Simulation summary

In4Sc4Lu3YO2 (Amm2) / DFT (r2SCAN) / ρ_calc 6.976 g cm⁻³ / average nearest-neighbour interatomic distance 2.561 angstrom / cell length a 6.228 angstrom / cell length b 6.226 angstrom / c lattice constant 15.78 angstrom / mean nearest-neighbour distance of Y 2.649 angstrom
BiSbTe3 (P2_1/m), 2D sheet, 1-layer / rev-vdW-DF2 / computed direct band gap 1.064 eV
RhIrMnHf (F-43m), (110)-oriented surface, 4.4 Å thin film / DFT-LDA / total magnetic moment per atom 1.0 Bohr magnetons per atom
Lu2GaInO6 (C2/m) / MACE-MPA-0 (machine-learned potential) / enthalpy of formation -2.8 eV per atom
Zn2Cs2STe2 (C2/m) / DFT-LDA (remark: doubtful: it includes the strain energy of another functional's geometry) / enthalpy of formation -0.9 eV per atom
Al2MoO6 (P42/mnm), (100) surface, 4.5 Å film / HSE12s / computed band gap 3.4 eV
InTi2N (P6_3/mmc), Pd replacing In, 1 of 8 replaced / MACE-MPA-0 (machine-learned potential) / ΔE_sub -0.8 eV
Ti2SbTe2 (R-3m), 2D sheet, 3-layer-thick film / HSE06+D3(BJ) / density of electronic states g(E) within roughly 0.2 eV on either side of the Fermi level 0.429 states/eV per atom